At the HSE06@PBE level, Li<sub>2</sub>CdZnF<sub>6</sub> in No. 146 shows a theoretical band gap of 6.29 eV.
According to r2SCAN, BaSr<sub>2</sub>Zr<sub>3</sub>O<sub>9</sub> in No. 164 (at the lattice parameters of BaSr<sub>2</sub>Ti<sub>3</sub>O<sub>9</sub>) has an avg. NN distance r<sub>NN</sub> of 2.126 Å and an average nearest-neighbor distance at the 6-coordinate Zr site of 1.971 Å.
According to r2SCAN, tetragonal CaTiO<sub>3</sub> (uniaxial [110] strain of -1%) (remark: doubtful) has a harmonic average of the effective mass of holes over crystal directions of 1.862 m_e.
At the rev-vdW-DF2 level, ReSTe in No. 160 ((0001) in-plane biaxial strain of -1%) shows a near-Fermi-level density of states (DOS, window half-width ≈ 0.2 eV) of 0.783 states/eV per atom and a mean Fermi velocity ⟨v<sub>F</sub>⟩ of 3.032 10⁵ m/s.
At the GFN1-xTB (tight binding) level, NbW<sub>2</sub>MoS<sub>8</sub> in No. 156 ((0001) in-plane biaxial strain of +0.8%) shows a cell volume per atom of 17.2 Å^3/atom.
At the PBE level, Cd<sub>2</sub>As<sub>3</sub>I in No. 15 shows an average nearest-neighbor distance at the 2-coordinate Cd site of 2.700 Å.
According to PBE, Zn<sub>2</sub>SSe in No. 186 ((0001) in-plane biaxial strain of +3%) has an ε<sub>⊥</sub> (normal to the (0001) plane) of -1.665 %.
According to MACE-MPA-0 (machine-learned potential), tetragonal SrHfO<sub>3</sub> has a lowest optical-branch frequency at the BZ center (negative for an imaginary mode) of -78.78 1/cm.
According to MACE-MPA-0 (machine-learned potential), PbTi<sub>2</sub>ZrO<sub>6</sub> in No. 123 has a ΔE<sub>f</sub> of -2.48 eV per atom.
At the optB86b-vdW level, a two-dimensional crystal of WMoS<sub>2</sub>Se<sub>2</sub> shows a CBM depth below vacuum of 4.16 eV.
At the GFN1-xTB (tight binding) level, AlB5P6 in P-62m (at 2 GPa) shows a near-Fermi-level density of states (DOS, window half-width ≈ 0.4 eV) of 0.080 states/eV per atom.
At the r2SCAN level, NaLaZr2O6 in Cm (remark: doubtful: it includes the strain energy of another functional's geometry) shows a ΔE<sub>f</sub> of -3.48 eV per atom.